Computed values

Task: estimate the r2SCAN+rVV10 result for Tl₃SbS₃ (space group R3m, rhombohedral).
Answer: lowest optical vibration at Γ 21 cm⁻¹ and highest vibration at Γ, with the longitudinal shift 316 cm⁻¹